Computed values

Cu10Hg3Zn2Sn5S20 [C2] was studied in HSE06, where its density equals 5.14 g/cm³ and its energy above competing phases equals 2 meV/atom.
Within RPBE, tetragonal SmNi2Sn2 [P4/nmm, no. 129] (remark: +1.69 eV and +1.71 eV on other faces) is found to have an adsorption energy of H less that of S by RPBE of 1.47 eV.
Within r2SCAN, skutterudite Sn3Ir2S3 is found to have an energy of formation of -0.6 eV per atom.
Within r2SCAN0, monoclinic Sc8RuSi7O28 [Cm, no. 8] is found to have an energy of formation of -3.4 eV per atom.
LiYNi2Ge2 [P-3m1] was studied in r2SCAN, where its density equals 6.42 g/cm³, its energy above competing phases equals -9 meV/atom, its cohesive energy equals 4.43 eV/atom and its states at Fermi level equals 0.49 per eV per atom.
Within r2SCAN, rhombohedral Ti3Bi2 [R-3m, no. 166] is found to have a volume of 22 Å³ per atom.
rhombohedral Ba7Mg2Mn3V2O20 [R-3m, no. 166] was studied in r2SCAN+U, where its volume equals 14 Å³ per atom.
tetragonal Sc3Ni2 [P4/mbm, no. 127] was studied in r2SCAN, where its density equals 4.72 g/cm³, its energy above competing phases equals 46 meV/atom, its cohesive energy equals 4.62 eV/atom and its states at Fermi level equals 0.73 per eV per atom.